amorphous In-Ga-Zn oxide (In:Ga:Zn = 3:2:1), O atom (bonded to 1 In and 2 Ga; 1.97 Å from the defect) at interstitial H (charge -1; as a hydroxyl; nearest metals Ga at 2.6 Å, Ga at 2.6 Å, In at 2.6 Å, Ga at 2.6 Å and In at 2.7 Å) by LAK on r2SCAN geometries (remark: such values missed their lab check; a learned potential made the glass; it may ionize in a larger cell; metals trap two of the electrons, and in HSE06 such forms are almost never as stable as charge +1; the sign means little, as η is near 1) → ¹⁷O C_Q -4.65 MHz